hexagonal GST-147 (space group #164) was studied in DFT (PBE) (remark: doubtful: it includes the strain energy of another functional's geometry), where its ΔEf equals -0.1 eV per atom. When GeSb4Te7 (P-3m1) is measured, the formation enthalpy is -135.32 kJ/mol (layered tetradymite-like, 298 K, silver-saturated, extrapolated from 455-505 K, EMF of galvanic cells).

Within PET-OMat-S (machine-learned potential), Ta3NbGe4 (space group Pmmm) is found to have a ΔEf of 0.1 eV per atom.

Within SevenNet-0+D3(BJ) (machine-learned potential), trigonal lithium metaarsenite (space group #156) is found to have a ΔEf of -1.4 eV per atom.

cubic ordered Mg₀.₅Zn₀.₅In₂N₂F₂ (space group #216) was studied in SevenNet-0 (machine-learned potential), where its ΔEf equals -0.8 eV per atom.

Within DFT (PBE), InAlO3 (space group C2/m) (remark: doubtful: it includes the strain energy of another functional's geometry) is found to have a ΔEf of -2.1 eV per atom.

Within MACE-MPA-0 (machine-learned potential), orthorhombic Sn₃Cu₁₂Sb (space group #25) is found to have a ΔEf of 0.0 eV per atom.

cubic BiAgLi₂ (space group #221) was studied in vdW-DF-C09 (remark: doubtful: it includes the strain energy of another functional's geometry), where its ΔEf equals -0.3 eV per atom.

Within SCAN, trigonal SbBAs₂ (space group #164) (remark: doubtful: it includes the strain energy of another functional's geometry) is found to have a ΔEf of 0.3 eV per atom.